Q: What does r²SCAN+U give for Li2V2P3O12 (#14)?
A: The hole eff. mass (b direction) is 7.0 m0 and the hole effective mass at 5 degrees from the crystallographic c direction is 31 m0.

Task: estimate the r²SCAN shifted to the HSE06 gap result for PdCs2TeO6 (#164).
Answer: E_onset (direct absorption, α = 1/μm) 4.03 eV, calculated blueshift of the absorption onset from the bandgap 0.25 eV, E_onset (direct absorption, α = 10/μm) 4.09 eV, direct absorption coefficient at 589 nm 0.00 per μm and photovoltaic efficiency limit of a 0.5 μm film from direct optical transitions 0.0 %

Task: estimate the r²SCAN result for Ni2Zr4H9 (#2).
Answer: bare Drude plasma energy 2.13 eV, lowest unscreened intraband plasma energy over electric-field directions 1.94 eV, lowest volume plasmon energy E_p 18.98 eV, solar absorptivity of the opaque material 49 %, visible light transmission (VLT) through a 10 nm film 29 % and width of the hyperbolic frequency range 0.00 eV

Task: estimate the r²SCAN+rVV10 result for Bi2Sc2Ca2As (#139).
Answer: electronic density of states at the Fermi level N(E_F) 0.67 per eV per atom

Task: estimate the r²SCAN+rVV10 shifted to the HSE06 gap result for NbOI2Cl (#5).
Answer: calculated blueshift of the absorption onset from the bandgap 0.16 eV, E_onset (direct absorption, α = 10/μm) 2.41 eV, direct absorption coefficient at 589 nm 1.7 per μm and photovoltaic efficiency limit of a 0.5 μm film from direct optical transitions 21.0 %

Q: What does r²SCAN+U+rVV10 shifted to the HSE06 gap give for PbVO2H2F3 (#2)?
A: The long-wavelength refractive index is 1.76, the ion-clamped dielectric constant is 3.11, the RI at 589 nm is 1.79, the static electronic birefringence is 0.063, the birefringence at 589 nm is 0.072 and the ν_d is 42.

Task: estimate the r²SCAN result for Au3Mg2Sc (#164).
Answer: plasma frequency 5.57 eV, √⟨v_F²⟩ 7.30 ×10⁵ m/s, ρ_0 × λ 12.3 ×10⁻¹⁶ Ω m², minimum plasma energy ħω_p 5.51 eV, maximum plasma energy ħω_p 5.60 eV and resistivity–mean free path product along the best axis 12.2 ×10⁻¹⁶ Ω m²

Q: What does r²SCAN give for SnZnLa2 (#123)?
A: The La 5d orbital occupancy per atom is 2.3, the occupied La 5d band center relative to the Fermi level is -1.78 eV, the La 4f orbital occupancy per atom is 0.2, the occupied La 4f band center relative to the Fermi level is -1.15 eV, the Zn 3d orbital occupancy per atom is 10 and the occupied Zn 3d band center relative to the Fermi level is -7.25 eV.